Q: What does M05-2X give for ordered In0.8Al0.1Ga0.1P0.6Sb0.4 [C2]?
A: The theoretical band gap is 2.57 eV.

Task: estimate the r2SCAN result for Cu substituting for Mn in Cu2Sb-type MnAlGe [P4/nmm] (1 in 8).
Answer: density of states N(E) averaged over approximately E_F ± 0.4 eV 0.365 states/eV per atom, spin polarisation in the vicinity of the Fermi level 11.03 %, net spin magnetic moment per cell 17.96 μ_B and highest spin magnetic moment among all atomic sites 2.934 μ_B

In the lab, bulk Pt0.5Ni0.5 (alloy, disordered fcc, Fm-3m) shows a band gap of 0 eV (a metal, no gap).
Task: estimate the PBEsol result for the (001) surface of NiPt [I41/amd] (9.5 Å film).
Answer: theoretical band gap 0.00 eV

Q: What does LDA give for a nanosheet of γ-H4NBr (2 monolayers)?
A: The theoretical band gap is 4.27 eV.